DFT results

According to r²SCAN, Ru7Ni3 (space group P-6m2) has an electronic density of states near the Fermi level (within about 0.4 eV) of 1.026 states/eV per atom, a spin polarisation near the Fermi level of -28.48 % and a largest on-site spin moment of 0.811 Bohr magnetons.
According to optPBE-vdW, Mg₂Zn₃Al (space group R-3m, rhombohedral) has an electronic density of states near the Fermi level (within about 0.4 eV) of 0.344 states/eV per atom.
At the LDA+SOC level, U₂Ru₂Sn (space group P4/mbm, tetragonal) shows an electronic density of states near the Fermi level (within about 0.4 eV) of 1.836 states/eV per atom.
At the GGA-PBEsol level, neutral interstitial nitrogen (Nᵢ) in TaNbN₂ (space group P-3m1, trigonal) (36 atoms per supercell) shows an electronic density of states near the Fermi level (within about 0.4 eV) of 0.327 states/eV per atom.
At the r²SCAN level, a substitutional cobalt impurity at the nickel site (Co_{Ni}) (site 1 of 3) in Pt₅Ni₃Si₈ (space group Pm, monoclinic) (sublattice concentration 1/6) shows an electronic density of states near the Fermi level (within about 0.4 eV) of 0.246 states/eV per atom.
According to r²SCAN, a substitutional manganese impurity at the germanium site (Mn_{Ge}) in Cu₂GeS₃ (copper germanium sulfide) (space group Imm2, orthorhombic) (sublattice concentration 1/5) has an electronic density of states near the Fermi level (within about 0.4 eV) of 0.275 states/eV per atom, a spin polarisation near the Fermi level of 28.24 %, a total magnetic moment per cell of 3.715 Bohr magnetons and a largest on-site spin moment of 3.999 Bohr magnetons.
At the r²SCAN level, a neutral silver-on-chlorine antisite (Ag_{Cl}) in Cs₂AgPbCl₆ (space group I4/m, tetragonal) (40 atoms per supercell) shows an electronic density of states near the Fermi level (within about 0.4 eV) of 0.152 states/eV per atom.
According to DFT-LDA, TiNiCo₆ (space group Fm-3m, cubic) has an electronic density of states near the Fermi level (within about 0.4 eV) of 1.309 states/eV per atom, a spin polarisation near the Fermi level of -41.04 % and a largest on-site spin moment of 1.300 Bohr magnetons.
At the GGA-PBEsol level, Ti₃Pd₅ (space group P4/mmm, tetragonal) shows an electronic density of states near the Fermi level (within about 0.4 eV) of 0.772 states/eV per atom.
At the r2SCAN+SOC level, Sr₂MgRh₄Ge₃ (space group P-4m2, tetragonal) shows an electronic density of states near the Fermi level (within about 0.4 eV) of 0.409 states/eV per atom.
According to r2SCAN+SOC, a neutral Mo-on-Ta antisite (next to 8 W) in Ta3W3Mo2 (space group P-1) (32-atom cell) has an electronic density of states near the Fermi level (within about 0.4 eV) of 0.470 states/eV per atom.
At the GGA-PBEsol level, a neutral gallium-on-ruthenium antisite (Ga_{Ru}) in RuPtGa₂ (space group P4/mmm, tetragonal) (32 atoms per supercell) (remark: doubtful: the average over energy may be far from the value at the Fermi level itself, and can even change the other way) shows an electronic density of states near the Fermi level (within about 0.4 eV) of 0.346 states/eV per atom.